DFT-HSE06 gives C on La's site in hexagonal La2O3 (P-3m1) (net spin 3 μB at charge +4 and 2 μB at charge +3, in a metastable form at charge +3) (remark: it has rearranged away from the named sites; the same atoms are lower as another defect; the spin is unsure; the host also self-traps holes; from an extrapolated curve; such barriers missed their lab check, and real ones can be far lower) a Marcus barrier height for hole trapping at the defect with charge +3 of 0.11 eV. binary-encounter-Bethe (BEB) theory on G0W0 levels//ωB97X-D3(BJ) predicts that gaseous ScCl2(OtBu) (name: (tert-butoxo)dichloroscandium) (remark: not checked against measurements) has a total electron-impact ionization cross section Q_ion(100 eV) of 22.7 Å², a total electron-impact ionization cross section Q_ion(200 eV) of 18.0 Å², a total electron-impact ionization cross section Q_ion(500 eV) of 10.5 Å² and a total electron-impact ionization cross section Q_ion(1000 eV) of 6.38 Å². DFT-r2SCAN gives Mn incorporated on the Sn sublattice (Mn_Sn) in tetragonal rutile SnO₂ (uncharged, 3 unpaired e⁻) an on-site force constant of Mn along the softest direction of 19.7 eV/Å², a middle eigenvalue of the on-site force-constant matrix of Mn of 21.3 eV/Å² and a largest eigenvalue of the on-site force-constant matrix of Mn of 28.2 eV/Å². DFT-r2SCAN predicts that Mg on Zn's site next to a vacancy of In in InGaZnO4 (P2/m) (with its cations ordered, on the In site with 6 O neighbours at a mean 2.19 Å, net spin 1 μB at charge -2 and 0 μB at charge -3) (remark: the same atoms are lower as another defect; the pair isn't bound at some charges; such values missed their lab check) has an effective vibrational energy ħΩ of the charge -2 state along the -2/-3 configuration coordinate of 25 meV, a reorganisation energy λ for q = -3, starting at the q = -2 equilibrium geometry of 0.43 eV, a Huang–Rhys factor in charge state -3, starting from the geometry of charge state -2 of 9.0, an effective vibrational energy ħΩ of the charge -3 state along the -2/-3 configuration coordinate of 32 meV and a PL band width W(0 K) for electron capture by the -2 state of 0.38 eV. HSE06 on r2SCAN geometries predicts that an O atom (bonded to 2 In and 2 Zn; 2.67 Å from the defect) at interstitial H (charge +1; as a hydroxyl; nearest metals Zn at 2.4 Å, Zn at 2.4 Å, In at 2.5 Å, In at 2.6 Å and In at 2.7 Å) in amorphous indium gallium zinc oxide with an atomic ratio of In:Ga:Zn = 2:1:3 (remark: such values missed their lab check; a learned potential made the glass) has a ¹⁷O C_Q of 2.29 MHz. r2SCAN with HSE06 band edges predicts that an interstitial F atom (Fᵢ) in orthorhombic SrBi₂Ta₂O₉ (Cmc2₁, orthorhombic) (remark: a lower state may be missing; the host's gap is unsure; the carriers probably lie mostly on the host's atoms; the guest may have taken a host atom's site) has a transition level ε(4+/3+) measured from the VBM of 0.98 eV, a transition level ε(4+/3+) measured down from the CBM of 2.79 eV, a transition level ε(3+/1+) measured from the VBM of 0.99 eV, a transition level ε(3+/1+) measured down from the CBM of 2.78 eV, a transition level ε(1+/1-) measured from the VBM of 1.58 eV and a transition level ε(1+/1-) measured down from the CBM of 2.19 eV. rev-vdW-DF2 predicts that the reaction Co(tmeda)Cl2* → CoCl2* + tmeda* on Si-terminated CoSi2(111) precovered with 8.1 H per nm² (1.49 nm² cell, tmeda: tetramethylethylenediamine) (remark: the layer has a lower arrangement that the search missed) has a cobalt-nitrogen distance in the activated complex (bond being broken) of 3.25 Å, a rigid-slab imaginary frequency at the first-order saddle point, given as a positive number of 56 cm-1, a net Bader charge of the adsorbate at the transition state of -0.80 e and a ZPE correction to the forward barrier of -0.03 eV. r2SCAN+rVV10 gives monoclinic (P21/c) HfO2 with Al on 6.25% of the cation sites and Nb on 6.25% of the cation sites (clamped to the polar phase's (001) plane at 0% biaxial strain, in its own lowest orientation, one quasi-random Hf28Al2Nb2O64 cell) an effective number of nearest neighbors of Al of 5.2. ωB97M-V//r2SCAN+rVV10 predicts that an acetic acid molecule adsorbed on the bare (110) surface of GaP (0.80 intact molecules per nm²) (remark: the same calculation in r2SCAN+rVV10 missed its lab check) has an Ead (negative values indicate attraction to the surface) of -1.19 eV. DFT-PBEsol predicts that layered hexagonal phase of Al₀.₆₇Sc₀.₃₃N containing calcium at 4.17% and hafnium at 4.17% of the cation sites, constrained to stay flat (0 GPa, Al₂₈Sc₁₆Hf₂Ca₂N₄₈ quasirandom supercell, single configuration) (remark: not checked against measurements) has an energy difference from the wurtzite phase, E − E_wurtzite of 26.9 meV per formula unit. RPBE//r2SCAN+rVV10 gives the ligand transfer F* + TiCl4 → Cl* + TiFCl3, which hands Cl to a top Y atom (originally bonded to 8 F) on YF₃ (010) (in-plane supercell area: 1.66 nm2) (remark: r2SCAN+rVV10 missed its lab check on barriers; a higher saddle may lie on the way; a lower path may exist; the saddle may be that of another motion) a forward activation energy, relative to the initial state (IS) of 0.25 eV, a transition-state energy relative to the separated reactants of 0.76 eV and a reverse barrier from the adsorbed products of 0.34 eV. rev-vdW-DF2 gives CH3CH(CH3)OH adsorbed on Ru(0001) precovered with 0.6 cymene per nm² (1.59 nm² cell, cymene: p-cymene) a nearest surface Ru distance from adsorbate O of 2.29 Å, a largest C-C bond length inside the adsorbate of 1.52 Å and a length of the C–O bond in the adsorbed state of 1.47 Å.